Relaxed structures from a DFT study of the aqueous equilibrium [Ce(H2O)8]³⁺ + C6H8N3O2⁻ ⇌ [Ce(C6H8N3O2)(H2O)7]²⁺ + H2O; ligand, in any protonation state: L-histidinate

They can include metastable forms and fragments. Learned potentials proposed many of the starting structures.

A dissolved species (6 C, 1 Ce, 22 H, 3 N and 9 O atoms, charge +2, doublet), relaxed in B3LYP-D4 in a continuum of water:
41
pbc="F F F"
Ce -1.174 0.759 0.778
N -0.479 -0.642 -1.367
C -0.192 -2.045 -1.036
C 1.219 -2.204 -0.421
C 2.32 -1.668 -1.279
C 3.152 -2.331 -2.155
N 3.965 -1.365 -2.704
C 3.622 -0.17 -2.17
N 2.63 -0.318 -1.306
C -1.217 -2.536 0.001
O -1.686 -1.648 0.792
O -1.496 -3.749 0.05
H -1.306 -0.593 -1.966
H 0.287 -0.238 -1.909
H -0.259 -2.693 -1.925
H 1.243 -1.692 0.552
H 1.385 -3.274 -0.238
H 3.235 -3.381 -2.422
H 4.115 0.764 -2.432
O -2.988 2.626 1.174
O 0.414 -0.261 2.614
O -1.132 2.349 -1.307
O -3.374 0.279 -0.587
O 1.219 1.416 0.157
O -0.386 2.723 2.4
O -2.588 0.221 2.905
H -3.736 -0.587 -0.338
H -3.396 3.042 0.399
H 1.35 -0.037 2.489
H -1.641 3.169 -1.208
H 0.18 2.381 3.11
H 1.759 1.743 0.891
H -2.711 0.945 3.539
H -2.301 -0.54 3.435
H 4.706 -1.52 -3.386
H -0.209 2.632 -1.415
H -2.587 3.352 1.677
H -4.111 0.902 -0.489
H 0.152 3.398 1.957
H 0.208 0.003 3.524
H 1.81 0.788 -0.382

A dissolved species (6 C, 1 Ce, 20 H, 3 N and 8 O atoms, charge +2, doublet), relaxed in B3LYP-D4 in a continuum of water:
38
pbc="F F F"
Ce 0.885 0.187 0.448
N -0.714 -1.857 0.861
C -1.32 -2.367 -0.377
C -2.61 -1.596 -0.704
C -2.435 -0.181 -1.169
C -3.215 0.485 -2.087
N -2.717 1.767 -2.151
C -1.671 1.851 -1.305
N -1.466 0.691 -0.69
C -0.311 -2.256 -1.535
O 0.665 -1.446 -1.368
O -0.509 -2.925 -2.567
H -0.073 -2.552 1.249
H -1.435 -1.708 1.57
H -1.592 -3.43 -0.279
H -3.239 -1.619 0.205
H -3.167 -2.147 -1.475
H -4.067 0.161 -2.679
H -1.084 2.757 -1.175
O 0.158 2.629 1.122
O 3.263 -0.56 -0.53
O 2.808 1.456 1.77
O 2.168 -1.618 1.855
O 1.579 1.733 -1.545
O -0.069 0.223 2.886
H -3.069 2.521 -2.736
H -0.757 2.737 1.425
H 0.706 2.975 1.844
H 3.925 0.135 -0.666
H 3.129 -0.964 -1.402
H 3.589 0.905 1.934
H 3.149 2.247 1.324
H 3.066 -1.657 1.487
H 2.279 -1.429 2.8
H 2.534 1.771 -1.712
H 1.291 2.658 -1.484
H 0.074 -0.554 3.448
H 0.248 0.976 3.409

A dissolved species (6 C, 1 Ce, 18 H, 3 N and 7 O atoms, charge +2, doublet), relaxed in B3LYP-D4 in a continuum of water:
35
pbc="F F F"
Ce -0.149 0.037 1.151
N -1.739 1.024 -0.684
C -1.952 0.065 -1.782
C -0.862 0.206 -2.856
C 0.524 -0.219 -2.462
C 1.533 -0.645 -3.295
N 2.63 -0.856 -2.489
C 2.279 -0.572 -1.22
N 1.01 -0.183 -1.164
C -2.007 -1.368 -1.219
O -2.445 -2.277 -1.945
O -1.57 -1.534 -0.026
H -2.617 1.173 -0.18
H -1.471 1.938 -1.058
H -2.917 0.249 -2.282
H -1.166 -0.369 -3.742
H -0.851 1.265 -3.168
H 1.563 -0.805 -4.37
H 2.958 -0.666 -0.374
O 1.194 -2.131 1.621
O -1.634 1.78 2.352
O 0.94 2.331 0.636
O 1.412 0.654 3.176
O -1.418 -1.195 3.093
H 3.547 -1.176 -2.795
H 2.124 -2.14 1.341
H 1.204 -2.41 2.55
H -1.722 1.66 3.311
H -1.398 2.713 2.228
H 1.582 2.343 -0.091
H 1.374 2.789 1.373
H 1.323 1.554 3.527
H 1.344 0.073 3.951
H -1.008 -1.18 3.972
H -1.615 -2.129 2.92

A dissolved species (6 C, 1 Ce, 24 H, 3 N and 10 O atoms, charge +2, doublet), relaxed in B3LYP-D4 in a continuum of water:
44
pbc="F F F"
Ce 0.049 1.651 0.327
N 0.978 -0.958 0.476
C 1.468 -1.964 -0.486
C 0.364 -2.339 -1.502
C -0.785 -3.066 -0.879
C -1.042 -4.419 -0.864
N -2.191 -4.578 -0.12
C -2.597 -3.356 0.292
N -1.769 -2.421 -0.148
C 2.742 -1.528 -1.237
O 3.47 -2.44 -1.682
O 2.977 -0.283 -1.399
H 1.689 -0.828 1.2
H 0.183 -1.372 0.969
H 1.746 -2.889 0.046
H 0.812 -2.985 -2.269
H 0.009 -1.423 -2
H -0.52 -5.26 -1.312
H -3.489 -3.195 0.895
O 0.855 3.988 -0.542
O -1.982 0.207 0.016
O 0.801 1.102 -2.036
O -1.946 2.87 1.541
O -1.583 2.689 -1.481
O 0.835 3.187 2.327
O 2.627 1.627 0.433
O -0.256 0.518 2.687
H 3.013 1.411 1.295
H 1.648 0.592 -1.92
H -1.929 -0.815 -0.02
H -1.568 3.495 2.181
H 0.598 4.191 -1.456
H 1.432 2.756 2.958
H -0.952 -0.159 2.705
H -1.941 3.568 -1.282
H 2.88 0.884 -0.177
H -2.661 -5.459 0.078
H -2.355 2.103 -1.52
H -2.542 3.398 0.987
H -2.72 0.426 0.605
H 1.017 1.877 -2.577
H -0.498 1.145 3.387
H 1.31 3.981 2.034
H 1.822 4.071 -0.527

A dissolved species (6 C, 1 Ce, 18 H, 3 N and 7 O atoms, charge +2, doublet), relaxed in B3LYP-D4 in a continuum of water:
35
pbc="F F F"
Ce 0.603 0.715 0.952
N 1.487 -1.631 0.161
C 1.512 -1.729 -1.308
C 0.15 -2.194 -1.852
C -0.982 -1.213 -1.755
C -2.058 -1.102 -2.607
N -2.86 -0.114 -2.079
C -2.273 0.35 -0.959
N -1.132 -0.292 -0.73
C 1.917 -0.371 -1.91
O 1.818 0.648 -1.138
O 2.287 -0.326 -3.095
H 1.006 -2.439 0.563
H 2.443 -1.662 0.525
H 2.258 -2.467 -1.642
H -0.113 -3.122 -1.313
H 0.273 -2.479 -2.906
H -2.316 -1.635 -3.517
H -2.688 1.151 -0.351
O -1.465 1.821 2.077
O -0.035 2.847 -0.425
O 2.223 -0.114 2.799
O 1.794 2.772 2.006
O -0.689 -1.08 2.314
H -1.794 2.659 1.715
H 1.958 2.786 2.962
H 0.283 2.764 -1.339
H 2.402 0.493 3.535
H -0.95 -0.802 3.206
H -3.741 0.217 -2.467
H -0.987 3.02 -0.503
H -2.25 1.259 2.176
H 2.019 -0.968 3.213
H 1.405 3.636 1.797
H -1.506 -1.396 1.896

A dissolved species (6 C, 1 Ce, 20 H, 3 N and 8 O atoms, charge +2, doublet), relaxed in B3LYP-D4 in a continuum of water:
38
pbc="F F F"
Ce -0.345 -0.657 -2.524
N 1.152 -1.023 3.12
C 0.049 -1.301 2.152
C -1.127 -0.336 2.374
C -0.799 1.118 2.233
C -0.596 2.036 3.24
N -0.344 3.235 2.614
C -0.397 3.03 1.28
N -0.664 1.758 1.01
C 0.604 -1.304 0.721
O -0.251 -1.503 -0.187
O 1.834 -1.139 0.554
H 0.831 -1.137 4.091
H 1.946 -1.66 2.971
H -0.296 -2.324 2.364
H -1.524 -0.515 3.384
H -1.913 -0.621 1.661
H -0.624 1.938 4.322
H -0.236 3.82 0.549
O -2.042 0.796 -1.23
O -2.043 -1.014 -3.882
O 2.19 -1.304 -2.138
O -0.054 -3.209 -2.87
O 0.851 0.397 -4.552
O 0.86 1.406 -1.409
H 1.791 1.195 -1.243
H -2.844 0.33 -0.95
H 2.216 -1.246 -1.146
H 0.539 -3.672 -2.257
H -2.772 -1.241 -4.469
H 0.294 0.809 -5.232
H -0.158 4.125 3.072
H 1.514 -0.062 3.022
H 0.448 1.483 -0.517
H -0.87 -3.734 -2.885
H -1.619 1.143 -0.398
H 1.569 1.029 -4.388
H 2.83 -0.649 -2.456

A dissolved species (6 C, 1 Ce, 16 H, 3 N and 6 O atoms, charge +2, doublet), relaxed in B3LYP-D4 in a continuum of water:
32
pbc="F F F"
Ce -1.013 -0.432 -0.848
N -0.462 1.903 0.192
C 0.971 2.22 0.061
C 1.776 1.623 1.229
C 1.928 0.13 1.241
C 2.997 -0.597 1.711
N 2.653 -1.923 1.564
C 1.424 -1.98 1.017
N 0.951 -0.755 0.807
C 1.495 1.697 -1.289
O 0.791 0.785 -1.857
O 2.561 2.146 -1.738
H -0.766 2.034 1.159
H -1.011 2.561 -0.367
H 1.137 3.308 0.079
H 1.288 1.957 2.162
H 2.779 2.072 1.23
H 3.95 -0.287 2.132
H 0.914 -2.912 0.777
O -1.292 -1.145 -3.296
O -3.126 0.914 -1.329
O -2.179 -0.527 1.439
O -1.639 -2.919 -0.594
H -2.21 -3.184 0.145
H -2.948 0.051 1.562
H -3.504 1.462 -0.622
H -2.103 -1.61 -3.559
H 3.227 -2.724 1.819
H -1.625 -0.39 2.224
H -1.144 -0.472 -3.981
H -1.942 -3.434 -1.359
H -3.875 0.43 -1.711

A dissolved species (6 C, 1 Ce, 18 H, 3 N and 7 O atoms, charge +2, doublet), relaxed in B3LYP-D4 in a continuum of water:
35
pbc="F F F"
Ce 0.294 -1.11 1.486
N 2 1.542 -2.456
C 0.672 1.704 -1.789
C -0.237 0.534 -2.213
C -1.507 0.448 -1.427
C -2.773 0.835 -1.8
N -3.583 0.56 -0.722
C -2.817 0.028 0.255
N -1.553 -0.055 -0.134
C 0.87 1.709 -0.264
O 1.518 0.725 0.208
O 0.324 2.612 0.403
H 2.478 0.691 -2.122
H 2.622 2.342 -2.27
H 0.26 2.666 -2.117
H 0.328 -0.403 -2.092
H -0.472 0.65 -3.281
H -3.154 1.268 -2.721
H -3.212 -0.284 1.219
O 2.528 -2.445 1.397
O -1.285 -2.27 2.451
O -0.486 1.136 2.573
O 1.425 -0.883 3.837
O 0.254 -2.674 -0.585
H 0.948 -2.498 -1.24
H 2.862 -2.712 0.526
H -2.056 -2.698 2.837
H 2.202 -0.302 3.869
H -0.011 1.32 3.398
H 3.288 -2.052 1.855
H 1.898 1.464 -3.478
H 1.724 -1.722 4.223
H -4.588 0.717 -0.669
H -0.575 -2.673 -1.09
H -0.188 1.828 1.931

A dissolved species (6 C, 1 Ce, 20 H, 3 N and 8 O atoms, charge +2, doublet), relaxed in B3LYP-D4 in a continuum of water:
38
pbc="F F F"
Ce 0.148 -0.081 1.124
N 1.805 -1.037 -0.675
C 1.976 -0.136 -1.825
C 0.88 -0.38 -2.878
C -0.498 0.095 -2.522
C -1.462 0.568 -3.384
N -2.572 0.824 -2.61
C -2.27 0.521 -1.331
N -1.021 0.078 -1.238
C 1.959 1.33 -1.354
O 1.434 1.561 -0.212
O 2.423 2.204 -2.111
H 2.685 -1.109 -0.158
H 1.589 -1.983 -0.998
H 2.944 -0.309 -2.322
H 0.863 -1.466 -3.082
H 1.18 0.102 -3.818
H -1.451 0.732 -4.458
H -2.967 0.645 -0.505
O -0.871 2.356 1.187
O 2.593 0.104 2.07
O 0.513 -1.886 3.008
O -2.342 -0.289 1.904
O -0.693 -2.451 0.358
O -0.052 0.967 3.556
H -2.801 -1.104 1.65
H 0.733 0.924 4.124
H -0.142 -1.862 3.724
H -1.797 2.437 0.909
H 3.006 0.94 1.799
H -1.318 -2.867 0.971
H -3.465 1.185 -2.939
H -1.162 -2.4 -0.49
H -2.47 -0.208 2.862
H -0.356 2.819 0.505
H 0.516 -2.806 2.7
H -0.221 1.913 3.423
H 2.687 0.069 3.034

A dissolved species (6 C, 1 Ce, 18 H, 3 N and 7 O atoms, charge +2, doublet), relaxed in B3LYP-D4 in a continuum of water:
35
pbc="F F F"
Ce -0.834 -0.025 0.854
N 0.963 1.848 0.508
C 1.144 2.166 -0.918
C 2.189 1.236 -1.558
C 1.789 -0.201 -1.731
C 2.221 -1.072 -2.705
N 1.642 -2.287 -2.415
C 0.884 -2.137 -1.31
N 0.947 -0.886 -0.867
C -0.207 2.07 -1.651
O -1.14 1.425 -1.053
O -0.317 2.589 -2.774
H 0.555 2.652 0.992
H 1.868 1.682 0.953
H 1.511 3.196 -1.049
H 3.099 1.296 -0.934
H 2.466 1.64 -2.541
H 2.883 -0.931 -3.556
H 0.301 -2.944 -0.87
O -1.815 -1.844 2.477
O -3.292 0.785 1.152
O 1.192 -0.805 2.281
O -2.229 -1.705 -0.573
O -0.893 1.387 3.013
H 0.965 -1.461 2.959
H -3.735 1.079 0.34
H -3.184 -1.57 -0.461
H -0.222 1.187 3.685
H -2.207 -1.523 3.305
H 1.757 -3.15 -2.943
H -2.486 -2.426 2.087
H -1.737 1.425 3.49
H -3.912 0.17 1.574
H 1.912 -1.208 1.769
H -2.077 -1.657 -1.53

A dissolved species (6 C, 1 Ce, 24 H, 3 N and 10 O atoms, charge +2, doublet), relaxed in B3LYP-D4 in a continuum of water:
44
pbc="F F F"
Ce 1.312 1.137 -0.156
N -1.129 -1.071 2.329
C -0.539 -2.292 1.712
C -1.541 -2.982 0.764
C -2.36 -2.066 -0.092
C -3.687 -1.734 0.079
N -3.989 -0.85 -0.93
C -2.872 -0.667 -1.671
N -1.871 -1.388 -1.193
C 0.823 -1.936 1.093
O 1.283 -0.784 1.375
O 1.409 -2.783 0.391
H -2.094 -1.243 2.634
H -1.11 -0.207 1.654
H -0.314 -2.999 2.526
H -2.234 -3.571 1.381
H -0.973 -3.692 0.147
H -4.422 -2.054 0.814
H -2.832 -0.007 -2.536
O -0.207 2.406 -1.924
O 1.842 3.732 -0.102
O 3.702 1.362 0.928
O -0.89 1.068 0.79
O 3.28 -0.867 -0.686
O 2.775 1.793 -2.253
O 0.533 -0.523 -1.909
O 0.926 2.168 2.341
H 1.055 4.289 -0.001
H 2.245 2.24 -2.932
H 4.059 0.502 0.639
H -0.366 -0.928 -1.658
H -0.99 1.884 -2.162
H -1.646 1.262 0.22
H 3.49 -1.041 -1.616
H -0.012 2.012 2.08
H -4.896 -0.419 -1.102
H 2.76 -1.646 -0.384
H 3.727 1.342 1.897
H 0.412 -0.13 -2.786
H -0.558 3.252 -1.604
H 1.034 3.131 2.371
H -0.595 -0.796 3.16
H 3.194 1.047 -2.711
H 2.268 4.046 -0.916

A dissolved species (6 C, 1 Ce, 24 H, 3 N and 10 O atoms, charge +2, doublet), relaxed in B3LYP-D4 in a continuum of water:
44
pbc="F F F"
Ce 0.03 1.647 0.36
N 0.973 -0.944 0.516
C 1.46 -1.943 -0.455
C 0.352 -2.311 -1.469
C -0.791 -3.05 -0.848
C -1.038 -4.406 -0.84
N -2.184 -4.577 -0.095
C -2.599 -3.36 0.323
N -1.778 -2.416 -0.113
C 2.729 -1.5 -1.212
O 3.467 -2.407 -1.648
O 2.946 -0.253 -1.388
H 1.69 -0.814 1.235
H 0.183 -1.363 1.013
H 1.742 -2.871 0.069
H 0.798 -2.947 -2.246
H -0.01 -1.392 -1.954
H -0.51 -5.24 -1.292
H -3.492 -3.208 0.928
O 0.829 3.99 -0.505
O -2.017 0.206 0.083
O 0.783 1.153 -2.02
O -1.97 2.907 1.512
O -1.698 2.673 -1.363
O 0.839 3.16 2.366
O 2.612 1.661 0.44
O -0.286 0.526 2.718
H 3.008 1.454 1.3
H 1.621 0.626 -1.904
H -1.951 -0.815 0.032
H -1.661 3.51 2.206
H 0.472 4.273 -1.361
H 1.634 2.82 2.808
H -0.995 -0.136 2.745
H -2.313 1.942 -1.541
H 2.865 0.917 -0.168
H -2.648 -5.462 0.099
H -1.327 2.909 -2.229
H -2.436 3.468 0.872
H -2.731 0.405 0.707
H 1.026 1.942 -2.529
H -0.511 1.167 3.411
H 1.091 4.039 2.042
H 1.793 4.019 -0.608

A dissolved species with 12 outer waters (6 C, 1 Ce, 44 H, 3 N and 20 O atoms, charge +2, doublet), relaxed in B3LYP-D4 in a continuum of water:
74
pbc="F F F"
Ce 0.344 -0.918 -0.31
N -1.563 -2.706 0.08
C -2.102 -3.297 -1.152
C -3.317 -2.494 -1.664
C -3.012 -1.086 -2.065
C -3.011 -0.533 -3.327
N -2.678 0.793 -3.163
C -2.478 1.009 -1.849
N -2.661 -0.104 -1.148
C -1.009 -3.342 -2.232
O -0.004 -2.568 -2.061
O -1.167 -4.086 -3.217
H -1.024 -3.407 0.592
H -2.323 -2.426 0.7
H -2.444 -4.332 -0.984
H -4.078 -2.5 -0.866
H -3.744 -3.026 -2.524
H -3.224 -0.965 -4.301
H -2.211 1.98 -1.442
O -0.095 1.716 0.065
O 2.683 -1.647 -1.196
O 2.172 -0.063 1.361
O 1.274 -3.026 0.953
O 0.755 0.343 -2.498
O -0.629 -0.765 2.109
H -2.541 1.516 -3.884
H -0.879 1.858 0.619
H 0.637 2.109 0.565
H 3.385 -0.985 -0.991
H 2.713 -1.786 -2.155
H 2.335 -0.765 2.036
H 3.034 0.086 0.905
H 2.082 -3.244 0.462
H 1.581 -2.77 1.852
H 1.492 0.096 -3.074
H 0.595 1.311 -2.63
H -0.138 -0.177 2.702
H -1.541 -0.374 2.012
O 1.462 1.918 3.095
H 0.524 2.106 2.934
H 1.704 1.224 2.429
O 2.24 -1.987 3.312
H 3.078 -2.297 3.685
H 1.829 -1.4 3.999
O 2.476 3.9 1.396
H 3.248 4.345 1.777
H 2.175 3.265 2.087
O 1.193 -0.148 5.013
H 1.257 0.652 4.444
H 0.249 -0.245 5.21
O -3.956 -2.393 2.688
H -3.752 -1.522 2.285
H -3.083 -2.714 3
O 4.326 0.324 -0.273
H 4.039 1.231 -0.554
H 5.268 0.374 -0.055
O -3.097 0.017 1.516
H -3.461 0.892 1.716
H -2.965 -0.019 0.514
O 3.073 2.621 -0.932
H 2.849 3.064 -0.071
H 2.26 2.157 -1.191
O 0.125 2.982 -2.583
H -0.072 2.897 -1.631
H 0.882 3.613 -2.657
O -1.776 3.112 -4.577
H -2.33 3.902 -4.49
H -1.116 3.178 -3.846
O 2.38 4.547 -2.804
H 2.329 5.429 -2.405
H 2.809 3.98 -2.123
O -1.302 -3.118 3.428
H -0.957 -2.295 3.012
H -1.119 -3.016 4.374

A dissolved species with 12 outer waters (6 C, 1 Ce, 44 H, 3 N and 20 O atoms, charge +2, doublet), relaxed in B3LYP-D4 in a continuum of water:
74
pbc="F F F"
Ce 0.142 -0.197 0.166
N -1.565 -2.215 0.423
C -2.148 -2.677 -0.841
C -3.375 -1.825 -1.216
C -3.081 -0.436 -1.696
C -3.712 0.238 -2.716
N -3.145 1.492 -2.748
C -2.203 1.552 -1.787
N -2.131 0.402 -1.125
C -1.098 -2.597 -1.955
O -0.117 -1.804 -1.767
O -1.271 -3.259 -3
H -0.984 -2.954 0.824
H -2.306 -2.04 1.105
H -2.485 -3.724 -0.769
H -4.028 -1.788 -0.325
H -3.946 -2.346 -1.996
H -4.505 -0.062 -3.395
H -1.593 2.432 -1.609
O -0.743 2.207 1.004
O 2.503 -1.01 -0.927
O 2.071 0.925 1.545
O 1.279 -2.15 1.452
O 0.997 1.519 -1.609
O -0.947 -0.319 2.545
H -3.386 2.245 -3.389
H -1.68 2.031 1.243
H -0.351 2.619 1.809
H 2.933 -0.37 -1.547
H 2.238 -1.767 -1.472
H 2.892 0.385 1.531
H 2.316 1.86 1.345
H 2.218 -1.969 1.653
H 0.855 -2.409 2.303
H 1.941 1.473 -1.882
H 0.801 2.465 -1.422
H -0.873 -1.207 2.963
H -0.4 0.26 3.134
O 0.91 1.046 4.017
H 1.46 0.944 3.202
H 0.692 2.001 4.01
O 0.403 4.004 -0.667
H -0.242 3.536 -0.086
H -0.061 4.758 -1.06
O 0.471 3.603 3.097
H 0.09 4.465 3.322
H 1.26 3.789 2.537
O 2.613 0.155 -4.998
H 1.691 0.036 -4.648
H 2.9 -0.729 -5.27
O 0.149 0.055 -3.836
H 0.328 0.751 -3.167
H 0.073 -0.742 -3.266
O 3.484 0.91 -2.559
H 4.372 1.293 -2.515
H 3.314 0.657 -3.505
O 0.917 -1.096 5.732
H 1.825 -1.292 6.01
H 0.98 -0.267 5.201
O 3.905 -1.111 1.371
H 4.851 -1.303 1.442
H 3.662 -1.196 0.42
O 2.424 3.621 1.157
H 3.265 4.091 1.056
H 1.846 3.917 0.416
O -0.126 -2.635 3.757
H 0.27 -2.2 4.557
H -0.546 -3.454 4.058
O -3.457 -4.869 -3.375
H -3.106 -5.668 -3.795
H -2.664 -4.299 -3.216
O -3.205 1.063 1.758
H -3.336 0.732 0.854
H -2.528 0.454 2.133

A dissolved species with 12 outer waters (6 C, 1 Ce, 46 H, 3 N and 21 O atoms, charge +2, doublet), relaxed in B3LYP-D4 in a continuum of water:
77
pbc="F F F"
Ce 0.037 -0.181 0.232
N 0.313 -1.282 -2.194
C 0.4 -2.746 -2.222
C 1.859 -3.247 -2.077
C 2.807 -2.619 -3.047
C 3.284 -3.089 -4.251
N 4.096 -2.092 -4.745
C 4.092 -1.068 -3.86
N 3.322 -1.354 -2.822
C -0.402 -3.325 -1.053
O -0.433 -2.622 0.015
O -0.933 -4.448 -1.173
H -0.583 -0.987 -2.584
H 1.039 -0.867 -2.779
H -0.012 -3.156 -3.158
H 2.207 -3.04 -1.053
H 1.854 -4.337 -2.213
H 3.123 -4.025 -4.78
H 4.661 -0.151 -4.01
O -1.414 1.922 1.061
O 1.462 -1.364 2.121
O 0.277 1.68 -1.576
O -2.182 -0.36 -0.967
O 2.543 -0.324 -0.423
O 1.476 1.726 1.51
O -1.57 -0.795 2.234
H -2.846 -1.069 -0.771
H -2.392 1.995 0.943
H 2.354 -1.345 1.74
H 0.299 2.556 -1.136
H 1.543 1.463 2.455
H 3.096 0.456 -0.212
H -1.419 -0.189 2.991
H -1.431 -1.723 2.541
H 4.618 -2.122 -5.618
H 1.105 1.623 -2.076
H -1.023 2.74 0.695
H -2.686 0.418 -1.305
H 2.403 1.821 1.189
H 1.498 -0.756 2.894
H 2.864 -0.641 -1.319
O -4.273 -0.522 1.882
H -3.307 -0.642 2.071
H -4.734 -0.724 2.71
O -3.107 -4.657 0.496
H -2.324 -4.672 -0.109
H -2.705 -4.42 1.354
O -3.662 1.792 -1.81
H -3.098 2.533 -2.081
H -3.937 2.002 -0.888
O -0.146 6.321 1.194
H 0.411 6.572 1.948
H -1.053 6.375 1.535
O 2.9 4.169 -1.156
H 1.989 4.131 -0.78
H 2.788 4.032 -2.109
O 3.867 2.029 0.209
H 4.723 2.212 0.623
H 3.629 2.828 -0.329
O 1.354 0.628 4.038
H 0.433 0.958 4.166
H 1.849 0.851 4.839
O -1.29 -3.486 2.409
H -0.894 -3.307 1.515
H -0.601 -3.934 2.921
O -4.106 -2.186 -0.342
H -3.775 -3.067 -0.043
H -4.328 -1.704 0.485
O -4.147 1.991 0.876
H -4.633 2.65 1.395
H -4.328 1.111 1.295
O -1.196 1.465 3.761
H -1.888 1.88 4.296
H -1.285 1.825 2.845
O 0.461 3.862 0.16
H 0.865 3.296 0.857
H 0.243 4.735 0.569

A dissolved species with 12 outer waters (6 C, 1 Ce, 46 H, 3 N and 21 O atoms, charge +2, doublet), relaxed in B3LYP-D4 in a continuum of water:
77
pbc="F F F"
Ce -0.501 0.458 0.481
N 0.103 -0.84 -1.76
C 0.33 -2.28 -1.59
C 1.758 -2.568 -1.062
C 2.844 -1.956 -1.887
C 3.642 -2.527 -2.855
N 4.463 -1.522 -3.316
C 4.154 -0.394 -2.641
N 3.18 -0.617 -1.769
C -0.671 -2.816 -0.563
O -1.056 -1.999 0.336
O -1.037 -4.012 -0.618
H -0.746 -0.687 -2.306
H 0.866 -0.416 -2.29
H 0.188 -2.829 -2.535
H 1.835 -2.191 -0.032
H 1.89 -3.659 -1.03
H 3.697 -3.542 -3.238
H 4.657 0.557 -2.808
O -2.093 2.488 0.952
O 1.055 -0.923 2.056
O -0.686 2.037 -1.62
O -2.727 0.063 -0.849
O 1.938 1.084 -0.13
O 0.347 2.07 2.428
O -2.087 -0.22 2.477
H -3.327 -0.396 -0.211
H -2.904 2.547 0.398
H 1.583 -0.432 2.723
H -1.528 2.518 -1.641
H 1.049 1.648 2.974
H 2.57 1.352 0.572
H -2.157 0.52 3.122
H -1.741 -1.005 2.952
H 5.198 -1.616 -4.036
H 0.016 2.727 -1.593
H -2.378 2.553 1.881
H -3.193 0.904 -1.045
H 0.754 2.906 2.098
H 0.553 -1.606 2.544
H 2.443 0.441 -0.74
O -4.26 -1.204 1.039
H -3.558 -0.952 1.68
H -4.081 -2.13 0.753
O 6.507 -1.853 -5.296
H 6.411 -1.289 -6.08
H 7.397 -1.655 -4.964
O -2.01 2.177 3.767
H -1.068 2.27 3.483
H -2.07 2.519 4.671
O 1.756 4.223 1.444
H 1.678 5.152 1.709
H 1.672 4.199 0.461
O 2.462 0.791 3.669
H 2.733 0.872 4.595
H 3.104 1.311 3.127
O -4.23 2.37 -0.76
H -4.586 3.017 -1.386
H -5.004 1.881 -0.375
O -0.945 -2.673 2.931
H -1.164 -3.552 3.272
H -1.116 -2.688 1.957
O 3.663 2.264 1.769
H 4.578 2.489 1.547
H 3.149 3.104 1.724
O -3.356 -2.121 -2.558
H -3.077 -1.302 -2.101
H -3.581 -2.721 -1.82
O -3.732 -3.672 -0.117
H -2.783 -3.943 -0.157
H -4.238 -4.485 0.025
O 1.556 3.534 -1.193
H 1.844 2.627 -0.906
H 2.175 3.811 -1.886
O -6.091 0.74 0.349
H -5.503 0.004 0.638
H -6.514 1.061 1.16
